DFT results

formula & symmetry & method & compression modulus [GPa] & measured \\
\hline
orthorhombic AlLu$_{2}$Si$_{2}$ & #71 & r2SCAN & 100 & - \\
rhombohedral Sn$_{4}$PdRh$_{2}$ & #166 & r2SCAN & 122 & - \\
orthorhombic SnTaSb & #70 & r2SCAN & 119 & - \\
orthorhombic NH$_{20}$AlB$_{4}$ & #70 & r²SCAN+rVV10 & 12 & - \\
cubic Zn$_{2}$AgY & #225 & r2SCAN & 83 & - \\
LaYNiPd & Amm2 & r2SCAN & 75 & - \\
tetragonal Rh$_{4}$Mg$_{3}$Y & #123 & r2SCAN & 123 & - \\
Ti5RuRh4 & P4/mmm & r2SCAN & 210 & - \\
HfTi4In5 & P4/mmm & r2SCAN & 96 & - \\
rhombohedral Cr$_{4}$SrSe$_{8}$ & #166 & r²SCAN+rVV10 & 39 & - \\
orthorhombic Pd$_{4}$Si & #43 & r2SCAN & 157 & Pd4Si (amorphous): bulk modulus 178.5 GPa \\
orthorhombic MgFeO$_{4}$B & #62 & r²SCAN+U & 156 & - \\
PdCu2Ga3 & Pmc21 & r2SCAN & 114 & - \\
tetragonal Ga$_{4}$InZn$_{3}$La$_{2}$ & #115 & r2SCAN & 76 & - \\
monoclinic PtLa$_{2}$Si$_{2}$ & #12 & r2SCAN & 79 & - \\
tetragonal SnSrLi$_{2}$S$_{4}$ & #121 & r2SCAN & 41 & - \\
hexagonal Zn$_{3}$Ni$_{2}$Ca & #191 & r2SCAN & 98 & - \\
triclinic AgMo$_{3}$O$_{16}$P$_{3}$ & #2 & r²SCAN+U & 58 & - \\
triclinic Cr$_{2}$CuBaO$_{8}$ & #2 & r2SCAN & 51 & - \\
tetragonal RuMgTeO$_{6}$ & #102 & r2SCAN & 197 & - \\
tetragonal AgMg$_{5}$Sc$_{4}$ & #123 & r2SCAN & 54 & - \\
orthorhombic Al$_{2}$Cr$_{3}$B$_{2}$ & #65 & r2SCAN & 160 & - \\
rhombohedral Fe$_{6}$Ta$_{7}$ & #166 & r2SCAN & 202 & - \\
monoclinic BiLuO$_{3}$ & #15 & r2SCAN & 78 & - \\
ZrTiCS & P63mc & r2SCAN & 177 & - \\
monoclinic InLaGeSe$_{4}$ & #4 & r²SCAN+rVV10 & 25 & - \\
orthorhombic CrBaF$_{5}$ & #19 & r²SCAN+U & 49 & - \\
O3-CrLiO$_{2}$ & - & r²SCAN+U & 139 & bulk modulus 161 GPa \\
tetragonal Mo$_{7}$Ti & #123 & r2SCAN & 252 & - \\
tetragonal CuPtNi & #129 & r2SCAN & 210 & - \\
cubic RhNi$_{8}$S$_{8}$ & #225 & r2SCAN & 125 & - \\
Ca3MgIn2 & Cmmm & r2SCAN & 34 & - \\